First-principles data

Task: estimate the r²SCAN result for the Cr2 Sb1 Te6(11-20) surface (P-31m) (3.5-Å-thick slab) (remark: not the ground state; doubtful).
Answer: spin polarization near the Fermi level 84.95 %

Q: What does r²SCAN give for a neutral Si-site vacancy (VSi) (site 3 of 3) in Co4 P1 Si3 Y2 (P4mm) (supercell size: 40 atoms) (remark: doubtful: the average over energy may be far from the value at the Fermi level itself, and can even change the other way)?
A: The spin polarization near the Fermi level is 13.10 %.

Task: estimate the r²SCAN result for the Mn1 Ni2(101) surface (I4_1/amd) (10.4-Å-thick slab) (remark: doubtful).
Answer: spin polarization near the Fermi level -56.95 %

Task: estimate the r²SCAN result for a neutral Ag-site vacancy (VAg) (next to 11 Ag and 1 Cr) in Ag8 Cr1 (I4/mmm) (supercell size: 27 atoms) (remark: doubtful).
Answer: spin polarization near the Fermi level -10.29 %

Task: estimate the r2SCAN+D3(BJ) result for a two-dimensional (2D) nanosheet of Se5 V1 (Cmcm) (1-layer slab).
Answer: spin polarization near the Fermi level 36.00 % and largest single-site spin moment (m_max) 1.289 μB

Q: What does r²SCAN give for Al substituting for Co in Mg2RuCoSb2 (C2/c) (1 in 4)?
A: The spin polarization near the Fermi level is 2.12 %.

Task: estimate the r²SCAN result for the (101) surface of Sr3Co2O4Cl2 (I4/mmm) (7.6 Å film) (remark: doubtful).
Answer: spin polarization near the Fermi level -12.92 %

Q: What does HSE06 give for the (100) surface of Ni4Cu3Zn (I4/mmm) (4.0 Å film)?
A: The spin polarization near the Fermi level is 3.01 % and the largest single-site spin moment (m_max) is 0.922 μB.

Q: What does AM05 give for a neutral Ni vacancy in Ni4AuIn (F-43m) (24-atom cell) (remark: doubtful)?
A: The spin polarization near the Fermi level is -11.20 % and the net spin magnetization integrated over the cell is 2.171 μB.

Task: estimate the optB88-vdW result for the In1 Ni3(0001) surface (P6_3/mmc) (6.2-Å-thick slab) (remark: doubtful).
Answer: spin polarization near the Fermi level -53.68 %

Task: estimate the GGA-PBEsol result for Mn on the Hf site (MnHf) in B1 HfN (x_Mn = 3.7%).
Answer: spin polarization near the Fermi level -3.12 %

Q: What does r²SCAN give for the Al5 Co1 Cu2 Ni2(110) surface (P4mm) (6.1-Å-thick slab)?
A: The spin polarization near the Fermi level is 4.18 % and the largest single-site spin moment (m_max) is 1.218 μB.

Q: What does HSE06 give for the Cu1 Fe1 Pd3(110) surface (Cmcm) (7.6-Å-thick slab) (remark: doubtful)?
A: The spin polarization near the Fermi level is -13.54 %.

Task: estimate the GGA-PBEsol result for MgMnIn4Se8 (R3m).
Answer: spin polarization near the Fermi level 47.29 % and largest single-site spin moment (m_max) 4.024 μB

Task: estimate the r²SCAN result for Fe2 O9 Sr3 Ti1 (P-3m1) (remark: doubtful).
Answer: spin polarization near the Fermi level 60.59 %

Task: estimate the r2SCAN+rVV10 result for Mo on the vanadium site (Mo_{V}) (site 1 of 2) in O6 Ta1 Ti1 V2 (R3) (1/8 substitution).
Answer: spin polarization near the Fermi level -23.57 %, net spin magnetization integrated over the cell 19 μB and largest single-site spin moment (m_max) 2.147 μB

Task: estimate the r²SCAN result for neutral H at an interstitial site (H_{i}) in Fe1 Mn1 Ni12 Pt2 (P4/mmm) (supercell size: 32 atoms) (remark: doubtful: the average over energy may be far from the value at the Fermi level itself, and can even change the other way).
Answer: spin polarization near the Fermi level -64.51 %

Task: estimate the r2SCAN+rVV10 result for Co substituting for Cu (site 1 of 2) in La3Cu2BiO8 (P4mm) (1 in 4) (remark: doubtful).
Answer: spin polarization near the Fermi level -32.49 % and net spin magnetization integrated over the cell 2.881 μB

Q: What does HSE06 give for Gd substituting for In in Ti2InN (P63/mmc) (1 in 8)?
A: The spin polarization near the Fermi level is 3.35 %, the net spin magnetization integrated over the cell is 10.62 μB and the largest single-site spin moment (m_max) is 7.487 μB.

Task: estimate the HSE06 result for the (10-10) surface of CoAl5 (P-3m1) (4.9 Å film) (remark: doubtful).
Answer: spin polarization near the Fermi level -2.56 %

Task: estimate the mBEEF result for Pt substituting for Ir in ZrIrCoZn (F-43m) (1 in 8).
Answer: spin polarization near the Fermi level -16.17 % and largest single-site spin moment (m_max) 1.220 μB

Q: What does r²SCAN give for AuCu3-type USn3 (remark: not the ground state; doubtful)?
A: The spin polarization near the Fermi level is 20.35 % and the largest single-site spin moment (m_max) is 2.187 μB.

Task: estimate the HSE06 result for S substituting for O (next to 1 Mn) in Sr4RuMnO8 (Cmmm) (1 in 16) (remark: not the ground state; doubtful).
Answer: spin polarization near the Fermi level -15.67 %

Q: What does r²SCAN give for Co substituting for Rh in Rh2NiSn (Fm-3m) (1 in 16) (remark: doubtful: the average over energy may be far from the value at the Fermi level itself, and can even change the other way)?
A: The spin polarization near the Fermi level is -55.67 %.

Q: What does HSEsol give for neutral antisite Zr on the Fe sublattice (ZrFe) in Al3 Fe1 Zr2 (R-3m) (supercell size: 24 atoms) (remark: doubtful)?
A: The spin polarization near the Fermi level is -17.36 % and the net spin magnetization integrated over the cell is 11.65 μB.

Task: estimate the LDA result for Fe11 Si5 (Pm-3m) (remark: doubtful: the average over energy may be far from the value at the Fermi level itself, and can even change the other way).
Answer: spin polarization near the Fermi level 27.27 %

Q: What does GGA-PBEsol give for Hf5Fe4Al (P4/mmm) (remark: doubtful)?
A: The spin polarization near the Fermi level is 47.84 %.

Task: estimate the LDA result for Co on the Mn site (CoMn) in L12 MnPt3 (Pm-3m) (1/8 substitution).
Answer: spin polarization near the Fermi level 18.34 %, net spin magnetization integrated over the cell 31.89 μB and largest single-site spin moment (m_max) 3.619 μB

Q: What does r²SCAN give for the Pd3 V1(111) surface (Pm-3m) (11.1-Å-thick slab)?
A: The spin polarization near the Fermi level is 55.44 % and the largest single-site spin moment (m_max) is 2.138 μB.

Task: estimate the r2SCAN+rVV10 result for a neutral Ru-site vacancy (VRu) in Ca1 Fe1 Ru1 Si2 (I-4m2) (supercell size: 25 atoms).
Answer: spin polarization near the Fermi level -30.38 %, net spin magnetization integrated over the cell 8.722 μB and largest single-site spin moment (m_max) 2.225 μB

Q: What does r²SCAN give for a film, in (100) orientation, of Au3 Mn1 (about 8 Å thick, with silver in place of the outermost gold) (remark: doubtful)?
A: The spin polarization near the Fermi level is -16.60 %.

Task: estimate the HSE06 result for the Co1 Mg1 Sc2(110) surface (P4/mmm) (6.6-Å-thick slab).
Answer: spin polarization near the Fermi level -35.84 % and largest single-site spin moment (m_max) 1.551 μB